DFT results

According to DFT (PBEsol), Sr2AuGe (Amm2) (fixed Sr2IrGe cell) has a density of states N(E) averaged over approximately EF ± 0.2 eV of 0.657 states/eV per atom, a ⟨vF⟩ of 3.609 10⁵ m/s, a direction-averaged Drude plasma frequency of 3.311 eV and a direction-averaged ρλ of 21.35 10⁻¹⁶ Ω m².
At the MS0 level, hafnium indium carbide MAX phase (P = 4 GPa) shows a density of states N(E) averaged over approximately EF ± 0.2 eV of 0.229 states/eV per atom.
According to OFR2, WRuAg2 (Cmcm) has a density of states N(E) averaged over approximately EF ± 0.2 eV of 0.561 states/eV per atom.
According to DFT (PBEsol), W3Mo3SnGe (R3) has a density of states N(E) averaged over approximately EF ± 0.2 eV of 0.497 states/eV per atom, a modulus of rigidity (Hill average) of 120.9 GPa, a Hill-averaged Young's modulus of 313.4 GPa, an elastic stiffness constant C11 of 411.8 GPa, an elastic stiffness constant C12 of 171.3 GPa and an elastic stiffness constant C13 of 188.1 GPa.